Crystal	Symmetry	Case	Method	Result
BaCuO2	Cmmm	uniaxial strain ε = +0.8% along [010]	HSE12s	volume per atom 15.2 Å3/atom
CoO6Sr2Ta	Fm-3m	-	DFT-PBEsol	volume per atom 11.6 Å3/atom
IrNbV4	F-43m	-	hybrid DFT (HSE06)	electronic density of states near the Fermi level (within about 0.2 eV) 0.841 states/eV per atom
Hg2MgTe4Zn	P-4m2	-	DFT-PBEsol	CBM effective mass 0.04 m_e